one Na atom on a free-standing octahedral (1T) ZrS2 monolayer missing one S atom from the upper face and a nearest S atom from the lower face (relaxed adsorbed position, 46 atoms per periodic cell of the sheet) was studied in r2SCAN+rVV10 (remark: the spin state depends on the k-mesh), where its E_HOMO vs. vacuum level on the side with the atom equals -5.18 eV and its LUMO energy referenced to vacuum at the atom-bearing face equals -5.04 eV.
Within PW6B95-D3(BJ)//ωB97X-D3(BJ), the product complex of the gas-phase ligand exchange Cu(acac)2 + SiH2Cl2 → Cu(acac)Cl + SiH2ClOC(CH3)(CHC(CH3)(O)) (doublet; acac: acetylacetonate) (remark: not checked against measurements) is found to have a H − H(separated reactants) at 298 K of -32.6 kJ mol⁻¹.
The reaction TiCl4 → TiCl3* + Cl* on bare TiN(100) (1.16 nm² cell) was studied in r2SCAN+rVV10 (remark: not checked against measurements; the path was followed in a higher electronic state), where its adsorbed-product state energy with respect to the isolated reactants equals -3.37 eV.
the gas-phase dissociative electron attachment e⁻ + OsOF2 → OsOF + F⁻ was studied in CCSD(T)//ωB97X-D3(BJ) (remark: not checked against measurements; some of this molecule's thresholds have a large triples correction), where its 0 K thermochemical threshold energy equals 1.40 eV.
MoSe2 (2H, freestanding monolayer) with an in-plane pair of adjacent V_Se defects was studied in HSE06 (remark: such values missed their lab check), where its (+1/0) level relative to the valence band maximum equals -0.36 eV, its (+1/0) level's depth below the conduction band minimum equals 2.33 eV, its vacuum-referenced (+1/0) charge transition level equals -6.08 eV, its (0/-1) level relative to the valence band maximum equals 1.33 eV, its (0/-1) level's depth below the conduction band minimum equals 0.65 eV and its vacuum-referenced (0/-1) charge transition level equals -4.39 eV.
Within PBEsol, polar orthorhombic (Pca21) Hf0.5Zr0.5O2 with Mg on 3.12% of the cation sites and compensating vacancies on 1.56% of the O sites ((111) film at -1% biaxial strain, one quasi-random Zr16Hf15MgO63 cell, single domain, axis 1 the long one and 3 along the polarization as counted from fluorite) (remark: not checked against measurements) is found to have an out-of-plane d33,f of a substrate-clamped film of -2.42 pm/V.
CH2C* dissociation into CHC* and H* on the Si-terminated C49-TiSi2(021) surface (a < c < b) was studied in r2SCAN+rVV10//rev-vdW-DF2 (remark: the same calculation in rev-vdW-DF2 missed its lab check), where its barrier height from the adsorbed reactant to the transition state equals 0.88 eV.
An O atom (bonded to 2 Ga and 1 Zn; 2.95 Å from the defect) at an O vacancy holding one H (charge +1; as H on metal; the missing O was bonded to 2 In, 1 Ga and 1 Zn; nearest metals In at 2.0 Å, Zn at 2.2 Å, In at 2.8 Å, Ga at 3.3 Å and Ga at 3.5 Å) in a-InGaZnO4 (cooling rate 270 K/ps) was studied in LAK on r2SCAN geometries (remark: such values missed their lab check; a learned potential made the glass; includes a lasting rearrangement of the glass), where its C_Q (e²qQ/h) of ¹⁷O equals 4.86 MHz.
The initial uptake of RuO4 after the inhibitor trimethoxy(propyl)silane (100 Pa; a full layer wherever it stays) on bare Ru(0001) versus methylated amorphous SiO2 (a model of SiOCH), with 2.8 Si-CH3 and 1.4 OH per nm² (precursor at 10 Pa) was studied in transition-state theory on optB88-vdW//r2SCAN+rVV10 (no better than guessing on published processes) (remark: r2SCAN+rVV10 missed its lab check on sticking probabilities; first steps on ideal surfaces, not a film's selectivity; one patch of a glass that a learned potential made; the slab may have a lower form; this approach missed its lab check on selectivity; uptake on Ru(0001) may be too high; uptake on SiOCH may be too low), where its log10(R_Ru(0001)/R_SiOCH) for uptake at 150 °C equals 12.0, its log10(R_Ru(0001)/R_SiOCH) for uptake at 250 °C equals 10.5 and its log10(R_Ru(0001)/R_SiOCH) for uptake at 350 °C equals 9.5.
Within DD-r2SCAN, an O vacancy next to the H interstitial in A-lanthanum(III) oxide (ground-state configuration in each charge state) (remark: the supercell may bias an open shell's anisotropy; not checked against measurements) is found to have a slope of defect formation energy vs. (001) biaxial tensile strain, charge state -3, Fermi level at VBM of -187 meV/% and a strain sensitivity of the charged-state formation energy at the VBM, q = -3, uniaxial tensile stress along [100], signed per unit tensile strain of -36 meV/%.
Within ωB97X-D3(BJ), gaseous HOCH2CH2OH⁺ (doublet, cation of: ethylene glycol) is found to have a d(C-O) of 1.319 angstrom, a d(O-H) of 0.970 angstrom, a d(C-H) of 1.090 angstrom and a R_C–C of 1.895 angstrom.
Within ωB97M-V//ωB97X-D3(BJ), gaseous SnH2I2 (name: dihydridodiiodotin) (remark: not checked against measurements; probably a little low, as the bonds to iodine come out too short) is found to have a vertical electron affinity EA_v of 0.34 eV and a vertical photodetachment energy of the anion of 2.88 eV.
Within RPBE//rev-vdW-DF2, the (211) surface of Al3Sc (space group Pm-3m) (outer planes as cut: Al2/AlSc/Al2/AlSc at depths of 0.0/0.8/1.7/2.5 Å) (remark: not checked against measurements) is found to have a work function φ of 4.1 eV.
The cubic stacking inclusion, four layers thick, on (0001) in beryllia (BeO) (space group P63mc, #186) (both interfaces combined) was studied in r2SCAN (remark: not checked against measurements), where its planar fault energy equals 153 mJ/m² and its unrelaxed fault energy equals 156 mJ/m².
An In atom (bonded to 5 O; 3.96 Å from the defect) at an O vacancy (charge 0; the missing O was bonded to 1 In, 1 Ga and 1 Zn; nearest metals Ga at 1.6 Å, Zn at 1.7 Å, In at 2.3 Å, In at 3.0 Å and Zn at 3.1 Å) in amorphous In-Ga-Zn oxide (In:Ga:Zn = 4:2:3) was studied in r2SCAN (remark: not checked against measurements; a learned potential made the glass; with the core hole its sign may differ), where its initial-state In 1s core-level shift (CLS) from the mean In binding energy in the defect-free film equals -0.32 eV and its defect-induced initial-state shift in the In 1s binding energy of the same atom equals 0.14 eV.
Within r2SCAN+rVV10, a C atom (in CH3Cl3Ta; bonded to 3 H and Ta) of the adsorbed product of the step O-TaCl4* + AlMe3 → O-TaMeCl3* + AlMe2Cl (earlier: TaCl5 binds at O-H and loses Cl as HCl) on α-cristobalite SiO2(101) with 4.9 Q³ silanols/nm² (θ = 0.61 nm⁻²) (remark: the product may have lower forms) is found to have a carbon–hydrogen bond length of 1.09 angstrom, a carbon–tantalum bond length of 2.11 angstrom and a perpendicular height above the outermost heavy atom of the adsorbate-free substrate of 2.7 angstrom.
Within ωB97M-V//r2SCAN+rVV10, the etch step HF(g) → F (on 1 Ti) + H (on 1 O) (HF splitting its H-F bond, starting over Ti and O) on fluorinated anatase TiO2(001), with 4.7 terminal F per nm² (in-plane supercell area: 1.28 nm2) (remark: not checked against measurements) is found to have an energy of adsorption before the reaction step (negative if bound) of -0.32 eV and a reaction energy from the separated reactants to the product of -0.88 eV.
The reaction HfI4 → HfI3* + I* at a full inhibitor layer of acetylacetone (enol) (bound by Hacac → C5H7O2* + ½ H2; 2.7 per nm²), less one molecule per cell, on clean tungsten (110) surface (1.48 nm² surface unit cell, gas-phase pressure of 10 Pa) was studied in transition-state theory on optB88-vdW//r2SCAN+rVV10 (remark: not checked against measurements; with estimated vibrations), where its Arrhenius activation energy for reaction from the adsorbed state (250 °C) equals 0.59 eV, its lg(k/s⁻¹) for the reaction starting from the adsorbed state, 250 °C equals 7.4, its log10 kr (reverse reaction, kr in s⁻¹) at 250 °C equals 11.0 and its log₁₀ of the forward reaction rate per surface site (s⁻¹) at 250 °C, back reaction ignored equals 3.9.
the gas-phase dissociative ionization e⁻ + IrCp(PH3) → Ir(PH3)⁺ + Cp + 2 e⁻ was studied in PBE0-D3(BJ)//ωB97X-D3(BJ) (remark: not checked against measurements), where its 0 K thermochemical threshold energy equals 10.58 eV.
Within transition-state theory with Eckart tunneling on ωB97M-V//ωB97X-D3(BJ), the gas-phase protolysis IrCp(CO)2 + N2H4 → Ir(NH2NH)(CO)2 + CpH (remark: this method missed its lab check on rates) is found to have a log10 k at 100 °C (high-pressure limit, k in cm³ molecule⁻¹ s⁻¹) of -31.3, a log10 k at 200 °C (high-pressure limit, k in cm³ molecule⁻¹ s⁻¹) of -27.7, a log10 k at 300 °C (high-pressure limit, k in cm³ molecule⁻¹ s⁻¹) of -25.4 and a log10 k at 400 °C (high-pressure limit, k in cm³ molecule⁻¹ s⁻¹) of -23.7.
Within r2SCAN, interstitial molecular O2 in amorphous In-Ga-Zn-O with In:Ga:Zn of 2:1:1 (charge -2, as a peroxide ion, with O bonded to Ga at 2.13 Å, In at 2.26 Å, In at 2.36 Å, and O bonded to Zn at 2.14 Å, Ga at 2.17 Å, In at 2.34 Å) (remark: a learned potential made the glass) is found to have a length of the O-O bond of 1.475 angstrom, a highest harmonic vibrational frequency of the defect atoms (host fixed) of 889 cm⁻¹ and an average Bader effective charge of the O in question of -0.72 e.
polar orthorhombic (Pca21) ZrO2 with Ca on 3.12% of the cation sites and compensating vacancies on 1.56% of the O sites ((001) film at 0% biaxial strain, one quasi-random Zr31CaO63 cell, single domain, axis 1 the long one and 3 along the polarization as counted from fluorite) was studied in r2SCAN (remark: not checked against measurements), where its stiffness coefficient C44 equals 81 GPa, its stiffness coefficient C55 equals 75 GPa and its stiffness coefficient C66 equals 109 GPa.
Within r2SCAN+rVV10, the reaction Si-C + H2O → Si-OH + H-C of one molecule with one Si-C bond in SiOCN (amorphous, 11 at% H, model formula Si40O40N18C10H14) (one site picked for a low-lying TS, d(Si–C) = 1.98 Å, attacked Si bound to 3 O + 1 C, leaving C to 2 H + 2 Si, ∠Si–C–X = 101°, 102°, 140°) (remark: the glass is a bond-switching model) is found to have a zero-point correction ΔE_ZPE for the intact molecule adjacent to the bond before reaction (vs. isolated molecule and pristine glass) of 0.13 eV, a ZPE(TS) − ZPE(free gas) − ZPE(empty glass) of 0.00 eV and a ZPE correction to the reaction energy (from the gas-phase molecule and pristine glass) of 0.10 eV.
An In atom (bonded to 5 O and 1 H; to 6 O without the defect; 1.84 Å from the defect) at an O vacancy holding two H (charge 0; as two H on metals; the missing O was bonded to 4 In and 1 Zn; nearest metals Zn at 1.7 Å, In at 2.4 Å, In at 2.6 Å, In at 2.7 Å and In at 2.7 Å) in amorphous In-Zn oxide (In:Zn = 5:1) was studied in HSE06 on r2SCAN geometries (remark: such values missed their lab check, which had only other elements; a learned potential made the glass), where its QCC C_Q for In-115 equals -369 MHz.